Simulation summary

Mo25Te8 (I4/m), no spin by r2SCAN+rVV10 -> atomic volume 19.6 Å^3/atom
MgNiO2 (Pnnm) by r2SCAN+U -> atomic volume 9.3 Å^3/atom
Cu2Al2O5 (P2/c) by DFT-r2SCAN -> atomic volume 9.9 Å^3/atom
GaMoTe2 (P-1) by r2SCAN+rVV10 -> atomic volume 30.4 Å^3/atom
AuGaPdSc (F-43m) by revTPSS -> atomic volume 16.5 Å^3/atom
CuOSi (C2) by DFT-r2SCAN -> atomic volume 12.8 Å^3/atom
Mg6Bi3As (P-3m1) by DFT-r2SCAN -> atomic volume 26.2 Å^3/atom
O7Ta2Zr (R-3m) by r2SCAN+rVV10 -> atomic volume 10.6 Å^3/atom